Simulation summary

Crystal  Space group  Case  Theory  Remark  Result
Si at the Σ5 (310)[001] symmetric tilt grain boundary in fcc Cu  -  substituted for Cu, areal solute concentration 1.24 atoms/nm²  r2SCAN + Landauer transport  this method missed its lab check on pure metals' clean boundaries; may not be converged  additional specific resistance due to the solute 0.038 fΩ m²; areal resistance 0.190 fΩ m²; average reflection probability R 17.9 %; areal Landauer conductance 0.9403 ×10¹⁵ S/m²
cubic CoSi$_{2}$  Fm-3m  freestanding 0.38 nm (110) film, 2-atomic-layer-thick film  r2SCAN meta-GGA  -  density of states at the Fermi level 0.548 states/(eV atom)
bare amorphous Al2O3  -  reaction Al* + 3 HCl(g) + TMEDA(g) → Al vacancy holding 3 H + AlCl3(TMEDA)(g) (TMEDA = tetramethylethylenediamine) at a top Al atom (originally bonded to 3 O), 1.11 nm² cell  RPBE//r2SCAN+rVV10  not checked against measurements; one patch of a glass that a learned potential made  ΔE$_{rxn}$ per atom removed (overall reaction) -2.68 eV
alpha-quartz SiO$_{2}$  -  Nb dopant on a Si site, charge 0, spin 1/2, about C2 symmetry, nucleus: O with 2 Si at 1.61 to 1.62 Å, 3.55 Å from the atom with the most spin, mean of 2 alike  HSE06 hybrid DFT  -  ¹⁷O A-tensor eigenvalue of smallest magnitude -0.01 MHz; ¹⁷O A-tensor eigenvalue of intermediate magnitude -0.19 MHz; ¹⁷O A-tensor eigenvalue of largest magnitude -1.03 MHz; core-polarization contribution to the ¹⁷O isotropic hyperfine coupling constant 0.11 MHz